Relaxed structures from a DFT study of these cases:
- C on Si's site with added F near the interface of SiO2 on the polar faces of 4H-SiC
- C on Si's site near the interface of SiO2 on the polar faces of 4H-SiC

They can include metastable forms and reference structures, such as a clean host or a free molecule. Learned potentials proposed many of the starting structures, and made any amorphous part.

A periodic cell (C92FH8O63Si119, charge -1), relaxed in r2SCAN:
283
Lattice="11.0972 0 0 -0.4268 11.089 0 -0.8096 0.6209 25.9901" pbc="T T T"
C 4.067 4.614 0.504
C 3.177 7.603 0.619
C 7.973 1.019 0.735
C 4.938 1.618 0.654
C 0.981 5.279 0.72
C 6.166 6.84 0.692
C 8.283 9.009 0.693
C 10.863 0.093 0.761
C 1.897 2.361 0.762
C 10.027 3.029 0.782
C 7.044 3.864 0.769
C 9.193 6.044 0.807
C 0.191 8.268 0.796
C 5.313 9.797 0.779
C 2.328 10.54 0.759
Si 3.633 2.878 1.247
Si 2.76 5.831 1.169
Si 5.75 5.104 1.287
Si 7.864 7.3 1.343
Si 4.886 8.064 1.328
Si 1.904 8.796 1.342
Si 7.043 10.301 1.274
Si 1.472 0.641 1.387
Si 6.607 2.151 1.351
Si 0.617 3.558 1.387
Si 8.749 4.293 1.387
Si -0.215 6.563 1.429
Si 9.993 9.48 1.374
Si 4.044 11.023 1.368
Si 9.644 1.343 1.498
C 2.758 5.817 3.115
C 6.606 2.122 3.236
C 3.63 2.873 3.172
C 5.742 5.081 3.18
C 7.89 7.295 3.22
C 4.888 8.046 3.207
C 1.917 8.783 3.225
C 7.045 10.29 3.189
C 4.049 11.013 3.244
C 1.485 0.648 3.266
C 9.615 1.365 3.332
C 0.631 3.586 3.262
C 8.748 4.329 3.256
C -0.207 6.548 3.278
C 10.013 9.503 3.252
Si 5.323 3.358 3.847
Si 2.352 4.104 3.832
Si 7.451 5.569 3.845
Si 4.457 6.307 3.806
Si 6.605 8.547 3.829
Si 6.182 0.401 3.878
Si 3.203 1.151 3.879
Si 0.223 1.873 3.929
Si 8.308 2.607 3.897
Si 10.457 4.822 3.892
Si 1.511 7.05 3.851
Si 9.6 7.784 3.877
Si 3.618 9.285 3.866
Si 0.635 10.005 3.884
Si 8.736 10.727 3.906
C 5.326 3.347 5.742
C 2.355 4.104 5.744
C 7.456 5.571 5.728
C 4.461 6.297 5.691
C 1.511 7.054 5.743
C 9.611 7.791 5.748
C 6.605 8.536 5.718
C 6.184 0.384 5.775
C 3.212 1.139 5.788
C 0.213 1.877 5.8
C 8.304 2.605 5.775
C 10.454 4.831 5.766
C 3.622 9.276 5.753
C 0.645 10.012 5.773
C 8.733 10.729 5.785
Si 5.741 5.079 6.347
Si 7.894 7.306 6.336
Si 4.891 8.015 6.324
Si 1.5 0.651 6.42
Si 9.587 1.372 6.4
Si 6.593 2.107 6.408
Si 3.628 2.869 6.409
Si 0.649 3.612 6.393
Si 8.737 4.338 6.373
Si 2.778 5.83 6.394
Si -0.199 6.563 6.37
Si 1.929 8.777 6.404
Si 10.036 9.515 6.396
Si 7.024 10.239 6.421
Si 4.065 10.976 6.452
C 8.738 4.341 8.242
C 5.743 5.075 8.219
C -0.191 6.577 8.24
C 7.911 7.316 8.188
C 4.899 7.952 8.165
C 1.499 0.667 8.302
C 9.579 1.373 8.266
C 6.581 2.095 8.291
C 3.625 2.871 8.302
C 0.647 3.625 8.267
C 2.772 5.845 8.3
C 1.938 8.783 8.295
C 10.055 9.53 8.268
C 7.032 10.222 8.321
C 4.086 10.93 8.376
Si 6.996 3.84 8.846
Si 9.187 6.098 8.814
Si 6.216 6.795 8.813
Si 1.917 2.407 8.942
Si 10.038 3.096 8.861
Si 4.045 4.612 8.931
Si 1.067 5.35 8.922
Si 0.228 8.296 8.911
Si 8.359 9.021 8.892
Si 2.345 10.512 8.946
Si -0.647 11.266 8.918
Si 7.873 0.884 8.955
Si 4.875 1.623 9.018
Si 3.239 7.575 8.974
Si 5.377 9.53 8.974
C 10.034 3.113 10.72
C 6.956 3.921 10.692
C 9.196 6.112 10.658
C 6.236 7.029 10.662
C 7.867 0.891 10.847
C 1.889 2.467 10.845
C 4.029 4.703 10.83
C 1.069 5.392 10.827
C 0.211 8.311 10.798
C 8.433 9.032 10.766
C 2.259 10.56 10.822
F 5.34 10.799 10.762
C -0.664 11.311 10.807
C 4.787 1.739 10.94
C 3.258 7.708 10.936
C 5.699 8.557 10.867
Si 8.717 4.374 11.103
Si 7.942 7.318 11.336
Si 1.451 0.74 11.43
Si 5.747 5.261 11.363
Si -0.251 6.589 11.398
Si 10.062 9.575 11.4
Si 7.02 10.054 11.416
Si 9.554 1.433 11.454
Si 6.555 2.193 11.459
Si 3.577 2.995 11.52
Si 0.586 3.669 11.465
Si 2.782 5.946 11.474
Si 1.878 8.84 11.454
Si 3.877 10.905 11.638
C 4.434 8.583 11.706
C 8.707 4.38 12.828
C 5.778 5.17 13.248
C 7.861 7.319 13.235
C 1.44 0.74 13.295
C -0.323 6.58 13.302
C 4.776 8.153 13.301
C 1.82 8.861 13.333
C 9.986 9.606 13.274
C 6.957 10.3 13.287
C 9.54 1.489 13.441
C 6.58 2.232 13.4
C 0.525 3.676 13.424
C 2.733 5.917 13.374
C 3.54 3.004 13.489
C 3.957 11.057 13.498
Si 7.599 5.497 13.777
Si 9.546 7.86 13.831
Si 8.314 2.926 13.886
Si 5.313 3.496 13.948
Si 10.156 4.844 13.859
Si 4.497 6.395 13.872
Si 1.373 7.132 13.913
Si 6.564 8.557 13.877
Si 0.571 10.106 13.916
Si 8.667 10.807 13.906
Si 6.136 0.475 13.959
Si 3.117 1.24 14.004
Si 0.173 1.925 14.007
Si 2.204 4.26 14.055
Si 3.493 9.279 14.076
C 8.677 4.468 15.15
H 1.207 7.187 15.361
O 4.75 6.283 15.52
O 9.45 7.968 15.466
O 6.88 8.561 15.533
O 8.632 10.53 15.541
O 6.089 0.444 15.584
O 2.894 1.135 15.639
O 5.487 3.737 15.583
O 0.624 10.282 15.568
O 0.361 1.719 15.679
O 1.937 4.544 15.678
O 3.272 9.011 15.703
Si 8.367 9.014 16.088
Si 1.476 0.62 16.247
H 8.651 4.519 16.236
Si 5.152 5.036 16.488
Si 6.199 0.758 17.142
H 10.346 1.776 17.082
Si 2.359 5.198 17.102
O 2.371 6.814 17.13
Si 3.031 8.298 17.143
O 7.403 1.814 17.345
O 3.857 4.671 17.394
O 6.241 5.389 17.634
O 4.847 1.453 17.729
O 8.634 8.969 17.663
O 4.494 8.198 17.82
O 1.605 0.481 17.852
O 6.047 10.42 17.88
O 9.977 1.559 17.953
O 2.065 9.166 18.115
O 1.482 4.63 18.342
Si 8.572 2.183 18.393
O 8.692 3.805 18.524
O 8.914 6.517 18.706
Si 5.532 9.092 18.658
Si 8.333 8.02 18.926
Si 1.448 10.397 18.961
Si 4.541 2.248 19.11
O 6.724 8.089 19.095
Si 5.85 5.087 19.217
O 2.981 2.643 19.259
O 5.482 3.519 19.334
Si 8.667 5.11 19.485
Si 1.871 3.739 19.648
H 4.79 5.95 19.728
O 0.038 10.075 19.672
O 8.143 1.482 19.792
O 4.8 9.601 19.993
O 7.186 5.262 20.124
O 0.512 3.036 20.191
O 9.016 8.641 20.242
O 2.47 10.757 20.192
O 4.961 1.22 20.282
O 9.767 4.899 20.647
Si 4.03 10.831 20.675
Si 10.061 9.722 20.82
O 2.433 4.668 20.886
Si 8.655 1.198 21.29
Si -0.534 3.638 21.289
O 9.229 11.011 21.338
O 9.515 2.505 21.733
O 1.053 6.721 21.749
O -0.27 9.026 22.07
O 7.34 0.971 22.227
Si 1.649 5.269 22.177
O 4.496 10.731 22.225
O 0.396 4.25 22.491
Si 0.182 7.647 22.753
Si 5.621 11.542 23.08
O 9.966 6.786 23.2
O 2.528 5.527 23.513
O 5.242 1.579 23.878
O 1.133 7.929 24.041
O 8.848 4.439 24.097
O 4.073 3.686 24.213
O 9.79 2.015 24.313
O 5.082 5.967 24.308
O 3.939 8.158 24.26
O 6.682 8.227 24.275
O 2.406 10.102 24.337
O 8.712 10.365 24.329
O 6.162 10.628 24.283
O 0.01 11.207 24.335
O 2.626 1.562 24.369
Si 9.601 5.858 24.468
Si 3.673 5.167 24.61
Si 4.069 2.199 24.768
Si 5.326 7.492 24.817
Si 2.446 8.545 24.764
Si 7.319 9.656 24.831
Si 1.509 11.298 24.91
Si 9.645 11.607 24.889
Si 8.82 3.101 25.047
O 7.474 2.11 25.325
O -0.081 5.647 25.277
O 8.556 6.741 25.347
H 1.009 2.993 25.657
H 6.269 4.464 25.664
H -0.637 8.844 25.691
H 4.471 10.435 25.676

A periodic cell (C92FH8O63Si119, charge -1), relaxed in r2SCAN:
283
Lattice="11.0972 0 0 -0.4268 11.089 0 -0.8096 0.6209 25.9901" pbc="T T T"
C 4.059 4.638 0.476
C 4.928 1.639 0.62
C 3.17 7.628 0.601
C 10.848 0.113 0.737
C 7.959 1.044 0.706
C 1.883 2.385 0.731
C 7.033 3.891 0.746
C 0.969 5.302 0.7
C 6.158 6.865 0.669
C 8.275 9.027 0.675
C 2.315 10.562 0.73
C 10.012 3.053 0.758
C 9.181 6.067 0.788
C 0.18 8.289 0.772
C 5.302 9.82 0.751
Si 2.751 5.855 1.142
Si 3.623 2.902 1.208
Si 7.032 10.324 1.24
Si 6.595 2.177 1.32
Si 5.738 5.131 1.263
Si 7.853 7.321 1.324
Si 4.877 8.088 1.302
Si 1.892 8.82 1.313
Si 9.981 9.5 1.35
Si 4.032 11.047 1.332
Si 1.457 0.664 1.352
Si 0.603 3.581 1.359
Si 8.736 4.318 1.365
Si -0.227 6.586 1.407
Si 9.631 1.367 1.469
C 3.619 2.901 3.132
C 2.748 5.843 3.092
C 1.467 0.672 3.231
C 6.595 2.154 3.205
C 0.617 3.611 3.236
C 8.736 4.357 3.236
C 5.73 5.111 3.16
C 7.878 7.319 3.202
C 4.879 8.074 3.181
C 1.902 8.807 3.198
C 10 9.523 3.228
C 7.036 10.317 3.158
C 4.035 11.041 3.208
C 9.602 1.391 3.303
C -0.222 6.572 3.259
Si 6.172 0.433 3.833
Si 3.183 1.182 3.829
Si 5.31 3.387 3.815
Si 2.34 4.125 3.796
Si 7.439 5.596 3.827
Si 4.448 6.339 3.786
Si 1.496 7.073 3.823
Si 6.596 8.575 3.799
Si 3.605 9.311 3.827
Si 0.209 1.898 3.9
Si 8.298 2.635 3.87
Si 10.445 4.846 3.871
Si 9.585 7.807 3.862
Si 0.617 10.03 3.853
Si 8.729 10.754 3.873
C 6.173 0.422 5.724
C 3.183 1.177 5.729
C 5.314 3.378 5.713
C 2.343 4.122 5.704
C 10.444 4.853 5.749
C 7.444 5.599 5.715
C 4.454 6.339 5.679
C 1.493 7.075 5.717
C 9.591 7.812 5.74
C 6.599 8.571 5.688
C 3.606 9.31 5.711
C 0.62 10.036 5.743
C 0.201 1.901 5.774
C 8.298 2.636 5.75
C 8.731 10.76 5.751
Si 5.729 5.109 6.327
Si 2.764 5.84 6.348
Si 7.871 7.333 6.331
Si 4.888 8.069 6.302
Si 1.484 0.672 6.386
Si 9.579 1.399 6.376
Si 6.588 2.141 6.366
Si 3.615 2.894 6.369
Si 0.64 3.632 6.369
Si 8.728 4.367 6.362
Si -0.215 6.582 6.359
Si 1.907 8.805 6.353
Si 10.014 9.535 6.384
Si 7.023 10.281 6.364
Si 4.036 11.03 6.357
C 9.577 1.398 8.248
C 0.646 3.635 8.246
C 8.73 4.369 8.237
C 5.727 5.112 8.202
C 2.762 5.838 8.236
C -0.213 6.589 8.236
C 7.87 7.342 8.198
C 4.892 8.067 8.163
C 1.909 8.806 8.232
C 7.025 10.284 8.247
C 4.036 11.025 8.244
C 1.486 0.674 8.274
C 6.585 2.134 8.251
C 3.62 2.887 8.269
C 10.017 9.539 8.27
Si 10.038 3.118 8.848
Si 6.988 3.874 8.837
Si 9.155 6.13 8.828
Si 6.164 6.84 8.808
Si 3.199 7.572 8.824
Si 5.313 9.778 8.841
Si 7.872 0.913 8.913
Si 4.887 1.644 8.933
Si 1.914 2.407 8.916
Si 4.041 4.614 8.904
Si 1.061 5.358 8.901
Si 0.216 8.307 8.896
Si 8.297 9.05 8.895
Si 2.341 10.523 8.902
Si -0.659 11.273 8.901
C 10.045 3.114 10.708
C 6.962 3.899 10.692
C 9.12 6.158 10.683
C 6.042 6.96 10.68
C 3.372 7.618 10.692
C 5.275 9.601 10.717
C 7.853 0.893 10.826
C 1.913 2.417 10.816
C 4.045 4.601 10.815
C 1.08 5.382 10.808
C 0.256 8.3 10.788
C 8.314 9.053 10.793
C 2.334 10.528 10.792
C -0.66 11.284 10.785
C 4.892 1.601 10.861
C 4.897 8.053 10.993
Si 8.719 4.381 11.112
Si 1.482 0.681 11.407
Si 6.601 2.17 11.448
Si 5.733 5.174 11.422
Si -0.256 6.582 11.4
Si 7.809 7.353 11.431
Si 1.997 8.799 11.439
Si 10.042 9.547 11.39
Si 9.582 1.424 11.453
Si 3.613 2.885 11.5
Si 0.62 3.644 11.456
Si 2.835 5.89 11.457
Si 6.988 10.208 11.476
Si 4.035 10.911 11.497
F 4.897 8.037 12.367
C 8.737 4.362 12.835
C 10.028 9.566 13.241
C 1.491 0.683 13.258
C 5.804 5.147 13.336
C -0.28 6.546 13.293
C 1.944 8.795 13.337
C 9.597 1.463 13.42
C 6.63 2.185 13.359
C 0.582 3.643 13.403
C 2.82 5.901 13.36
C 7.864 7.307 13.367
C 7.008 10.25 13.397
C 4.033 10.949 13.433
C 3.595 2.925 13.453
Si 7.637 5.461 13.832
Si 8.362 2.889 13.876
Si 10.204 4.806 13.851
Si 1.44 7.077 13.903
Si 9.606 7.833 13.855
Si 0.635 10.041 13.872
Si 8.744 10.784 13.932
Si 6.17 0.432 13.981
Si 3.183 1.139 13.956
Si 0.245 1.885 13.997
Si 5.361 3.416 13.959
Si 2.274 4.226 14.037
Si 4.553 6.362 14.176
Si 6.632 8.529 14.286
Si 3.569 9.209 14.348
C 4.933 8.073 14.56
C 8.738 4.404 15.157
H 1.291 7.093 15.356
O 9.741 8.006 15.485
O 0.581 10.25 15.509
O 6.056 0.493 15.603
O 2.963 1.024 15.59
O 5.561 3.388 15.609
O 8.888 10.6 15.573
O 0.461 1.686 15.665
O 1.994 4.458 15.663
O 4.538 5.712 15.679
O 7.268 8.629 15.821
O 2.916 9.171 15.906
Si 1.542 0.528 16.219
H 8.729 4.431 16.244
Si 8.763 9.096 16.203
Si 5.122 4.57 16.615
H 10.41 1.768 17.06
Si 2.422 5.045 17.124
Si 6.207 0.835 17.157
O 2.496 6.663 17.189
Si 2.969 8.232 17.233
O 7.466 1.836 17.329
O 3.81 4.273 17.526
O 6.228 5.025 17.701
O 4.905 1.596 17.782
O 4.482 8.25 17.806
O 9.05 9.034 17.776
O 1.278 11.406 17.815
O 10.044 1.572 17.937
O 6.025 10.501 17.899
O 1.462 4.507 18.331
O 1.943 8.913 18.305
Si 8.636 2.188 18.383
O 8.758 3.808 18.549
Si 5.582 9.108 18.595
O 8.969 6.527 18.72
O 6.85 8.148 18.89
Si 8.462 8.06 18.926
Si 1.45 10.282 19.001
Si 4.514 2.223 19.232
Si 5.852 5.002 19.31
O 2.929 2.511 19.406
Si 8.7 5.123 19.494
O 5.38 3.503 19.67
Si 1.836 3.663 19.673
H 4.846 5.996 19.679
O 0.023 10.144 19.738
O 8.192 1.47 19.771
O 4.924 9.513 20.015
O 7.22 5.258 20.139
O 0.466 2.997 20.237
O 2.524 10.618 20.197
O 4.986 1.102 20.288
O 9.015 8.635 20.328
O 9.783 4.926 20.676
Si 4.08 10.707 20.675
O 2.391 4.651 20.873
Si 10.054 9.746 20.873
Si 8.641 1.21 21.292
Si -0.561 3.643 21.32
O 9.216 11.029 21.396
O 1.04 6.726 21.745
O 9.456 2.537 21.759
O -0.251 9.059 22.111
O 7.309 0.971 22.2
Si 1.628 5.269 22.165
O 4.516 10.634 22.24
O 0.38 4.255 22.518
Si 0.181 7.657 22.753
Si 5.605 11.523 23.058
O 9.953 6.81 23.188
O 2.525 5.532 23.491
O 5.199 1.565 23.824
O 1.133 7.92 24.046
O 8.825 4.464 24.076
O 4.096 3.707 24.195
O 3.932 8.184 24.244
O 6.673 8.255 24.249
O 2.605 1.594 24.347
O 9.77 2.036 24.302
O 5.079 5.993 24.283
O 2.385 10.12 24.31
O 8.71 10.375 24.314
O 6.168 10.669 24.299
O -0.004 11.236 24.309
Si 9.585 5.88 24.448
Si 3.674 5.185 24.581
Si 4.059 2.213 24.731
Si 2.439 8.565 24.745
Si 5.319 7.517 24.792
Si 7.316 9.674 24.814
Si 1.494 11.322 24.879
Si 9.631 11.627 24.864
Si 8.797 3.126 25.022
O 7.443 2.148 25.298
O -0.1 5.663 25.261
O 8.54 6.764 25.329
H 0.99 3.019 25.627
H 6.259 4.498 25.642
H 4.46 10.453 25.649
H -0.651 8.863 25.667

A periodic cell (C92FH8O63Si119, charge -1), relaxed in r2SCAN:
283
Lattice="11.0972 0 0 -0.4268 11.089 0 -0.8096 0.6209 25.9901" pbc="T T T"
C 4.059 4.631 0.492
C 4.928 1.632 0.635
C 3.171 7.619 0.617
C 10.849 0.103 0.748
C 7.96 1.035 0.719
C 1.884 2.375 0.744
C 0.971 5.294 0.715
C 6.158 6.856 0.685
C 8.275 9.019 0.686
C 2.316 10.552 0.742
C 10.013 3.045 0.769
C 7.032 3.883 0.761
C 9.182 6.058 0.802
C 0.182 8.28 0.786
C 5.303 9.81 0.764
Si 3.622 2.894 1.225
Si 2.752 5.847 1.162
Si 6.595 2.168 1.335
Si 5.738 5.122 1.283
Si 7.854 7.313 1.341
Si 4.878 8.079 1.321
Si 1.893 8.81 1.331
Si 7.033 10.314 1.258
Si 4.033 11.036 1.347
Si 1.457 0.653 1.366
Si 0.604 3.571 1.373
Si 8.736 4.309 1.38
Si -0.227 6.577 1.424
Si 9.983 9.49 1.365
Si 9.631 1.358 1.482
C 3.618 2.892 3.145
C 2.748 5.835 3.111
C 1.465 0.659 3.241
C 6.594 2.143 3.218
C 0.617 3.6 3.248
C 8.735 4.346 3.25
C 5.728 5.102 3.179
C 7.876 7.309 3.218
C 4.878 8.064 3.198
C 1.902 8.796 3.215
C 10 9.511 3.242
C 7.036 10.305 3.172
C 4.034 11.029 3.221
C 9.602 1.381 3.313
C -0.224 6.563 3.275
Si 6.171 0.42 3.849
Si 3.181 1.171 3.841
Si 5.309 3.376 3.832
Si 2.339 4.117 3.812
Si 7.437 5.585 3.846
Si 4.448 6.332 3.812
Si 1.494 7.063 3.843
Si 6.593 8.563 3.822
Si 3.605 9.299 3.849
Si 0.209 1.886 3.911
Si 8.297 2.623 3.884
Si 10.444 4.835 3.885
Si 9.581 7.795 3.881
Si 0.618 10.017 3.871
Si 8.73 10.743 3.886
C 6.171 0.406 5.734
C 3.179 1.166 5.732
C 5.312 3.367 5.729
C 2.342 4.115 5.718
C 7.439 5.586 5.734
C 4.452 6.335 5.708
C 1.489 7.063 5.736
C 6.594 8.558 5.71
C 3.605 9.296 5.732
C 0.201 1.887 5.782
C 8.296 2.621 5.762
C 10.441 4.84 5.761
C 9.582 7.797 5.761
C 0.622 10.018 5.762
C 8.734 10.747 5.758
Si 1.483 0.657 6.398
Si 9.58 1.385 6.386
Si 6.584 2.122 6.377
Si 3.61 2.879 6.378
Si 0.64 3.617 6.375
Si 8.725 4.352 6.372
Si 5.724 5.099 6.352
Si 2.762 5.833 6.372
Si -0.221 6.569 6.373
Si 7.859 7.32 6.357
Si 4.887 8.067 6.351
Si 1.911 8.788 6.381
Si 10.012 9.521 6.401
Si 7.027 10.269 6.381
Si 4.03 11.02 6.373
C 0.645 3.618 8.248
C 8.727 4.352 8.246
C 5.719 5.1 8.23
C 7.85 7.325 8.23
C 4.894 8.083 8.223
C 7.041 10.272 8.244
C 4.019 11.02 8.24
C 1.48 0.655 8.286
C 9.58 1.385 8.255
C 6.579 2.111 8.257
C 3.611 2.87 8.271
C 2.758 5.832 8.264
C -0.223 6.573 8.251
C 1.915 8.783 8.267
C 10.017 9.518 8.287
Si 6.986 3.845 8.833
Si 9.14 6.114 8.838
Si 7.874 0.897 8.929
Si 4.88 1.628 8.948
Si 1.91 2.385 8.92
Si 10.039 3.1 8.85
Si 4.024 4.587 8.91
Si 1.049 5.338 8.904
Si 6.132 6.843 8.857
Si 3.224 7.564 8.879
Si 0.216 8.289 8.909
Si 8.287 9.037 8.904
Si 5.328 9.828 8.926
Si 2.348 10.507 8.909
Si -0.662 11.255 8.909
C 10.054 3.105 10.71
C 6.981 3.834 10.68
C 9.093 6.14 10.694
C 5.393 10.065 10.673
C 7.926 0.942 10.841
C 1.897 2.383 10.827
C 4.007 4.562 10.814
C 1.028 5.329 10.807
C 5.988 6.811 10.756
C 3.343 7.473 10.78
C 0.261 8.272 10.806
C 8.286 9.027 10.805
C 2.356 10.493 10.803
C -0.661 11.257 10.799
C 4.859 1.679 10.879
Si 8.717 4.353 11.107
Si 1.485 0.641 11.409
Si 6.606 2.144 11.444
Si 5.742 5.034 11.404
Si -0.279 6.557 11.4
C 4.669 7.128 11.391
Si 7.767 7.319 11.432
Si 2.012 8.76 11.449
Si 10.028 9.518 11.396
Si 6.999 10.291 11.428
Si 9.606 1.433 11.453
Si 3.585 2.885 11.501
Si 0.601 3.609 11.453
Si 2.749 5.794 11.464
Si 4.072 10.988 11.451
F 5.05 8.629 12.483
C 8.738 4.338 12.833
C 1.483 0.67 13.27
C 5.833 5.052 13.269
C 2.746 5.846 13.346
C -0.294 6.531 13.305
C 1.921 8.787 13.337
C 10.024 9.55 13.265
C 9.599 1.456 13.432
C 6.623 2.167 13.385
C 0.565 3.62 13.413
C 7.864 7.281 13.352
C 7.038 10.276 13.377
C 4.021 10.992 13.426
C 3.574 2.927 13.47
Si 7.629 5.423 13.818
Si 4.544 6.311 13.782
Si 8.356 2.87 13.881
Si 10.194 4.785 13.857
Si 1.421 7.058 13.906
Si 9.6 7.815 13.862
C 4.934 8.146 13.9
Si 0.623 10.039 13.884
Si 8.748 10.788 13.936
Si 6.175 0.426 13.976
Si 3.171 1.156 13.963
Si 0.233 1.871 13.997
Si 5.348 3.401 13.966
Si 2.241 4.198 14.049
Si 6.736 8.569 14.173
Si 3.501 9.304 14.236
C 8.721 4.391 15.158
H 1.271 7.116 15.355
O 4.722 6.104 15.482
O 9.632 7.97 15.501
O 0.65 10.216 15.536
O 6.065 0.447 15.601
O 2.956 1.029 15.602
O 5.508 3.591 15.604
O 8.84 10.562 15.583
O 0.437 1.663 15.667
O 1.978 4.488 15.671
O 7.134 8.611 15.776
O 3.166 9.102 15.839
Si 1.534 0.539 16.225
H 8.703 4.428 16.244
Si 8.652 9.066 16.201
Si 5.158 4.912 16.478
H 10.391 1.756 17.072
Si 2.399 5.135 17.101
O 2.439 6.753 17.142
Si 6.214 0.788 17.151
Si 3.029 8.262 17.225
O 7.44 1.825 17.332
O 3.875 4.561 17.414
O 6.257 5.298 17.61
O 4.873 1.491 17.749
O 4.532 8.209 17.819
O 8.932 9.022 17.77
O 1.243 11.47 17.829
O 10.017 1.561 17.946
O 6.076 10.458 17.892
O 2.036 9.036 18.244
O 1.495 4.583 18.331
Si 8.611 2.185 18.384
O 8.733 3.807 18.524
Si 5.592 9.104 18.635
O 8.982 6.524 18.709
Si 8.445 8.038 18.955
O 6.83 8.131 18.997
Si 1.465 10.346 19
Si 4.556 2.245 19.15
Si 5.871 5.073 19.204
O 2.988 2.61 19.31
O 5.483 3.52 19.417
Si 8.7 5.116 19.478
Si 1.876 3.719 19.658
H 4.826 5.976 19.678
O 0.047 10.109 19.725
O 8.176 1.482 19.782
O 4.873 9.575 19.996
O 7.213 5.284 20.095
O 0.515 3.025 20.206
O 2.515 10.715 20.202
O 4.992 1.189 20.289
O 9.051 8.609 20.33
O 9.781 4.903 20.656
Si 4.075 10.793 20.676
O 2.426 4.678 20.878
Si 10.077 9.732 20.872
Si 8.659 1.206 21.292
Si -0.528 3.639 21.299
O 9.223 11.014 21.366
O 9.514 2.513 21.741
O 1.046 6.731 21.75
O -0.237 9.058 22.121
O 7.337 0.984 22.218
Si 1.647 5.28 22.172
O 4.524 10.695 22.23
O 0.403 4.255 22.498
Si 0.187 7.653 22.769
Si 5.625 11.546 23.076
O 9.959 6.802 23.198
O 2.532 5.541 23.501
O 5.223 1.584 23.849
O 8.836 4.454 24.084
O 1.136 7.911 24.059
O 4.074 3.7 24.203
O 9.771 2.027 24.307
O 5.082 5.983 24.299
O 3.935 8.173 24.258
O 6.673 8.246 24.263
O 2.386 10.107 24.32
O 8.711 10.368 24.321
O 6.169 10.657 24.296
O -0.001 11.23 24.319
O 2.618 1.573 24.352
Si 9.588 5.873 24.463
Si 3.673 5.181 24.6
Si 4.061 2.21 24.749
Si 5.322 7.507 24.811
Si 2.443 8.555 24.764
Si 7.317 9.666 24.827
Si 1.498 11.309 24.893
Si 9.633 11.619 24.877
Si 8.802 3.118 25.035
O 7.451 2.136 25.31
O -0.095 5.66 25.274
O 8.54 6.753 25.341
H 0.992 3.008 25.639
H 6.257 4.492 25.657
H -0.648 8.852 25.681
H 4.462 10.441 25.662
